Q: What does DFT (LDA) give for Ta2HfSnSe8 (C2/m)?
A: The density of states within about 0.4 eV of the Fermi level is 0.345 states/eV per atom.

Task: estimate the DFT-PBEsol result for CoPt2Pd (P-1).
Answer: density of states within about 0.4 eV of the Fermi level 1.287 states/eV per atom, spin polarisation near the Fermi level -49.35 %, highest zone-centre vibration of the computed cell 244.6 cm⁻¹ and largest spin moment on one atom 2.036 μB

Task: estimate the DFT-r2SCAN result for Zr8Pt2AgAu (I4/mmm).
Answer: density of states within about 0.4 eV of the Fermi level 0.593 states/eV per atom, highest zone-centre vibration of the computed cell 232.7 cm⁻¹ and energy of mixing from Zr4PtAg and Zr4PtAu in the P4/mmm structure -1.591 meV/atom

Q: What does DFT (LDA) give for Nb2WMo9 (Immm)?
A: The density of states within about 0.4 eV of the Fermi level is 0.577 states/eV per atom.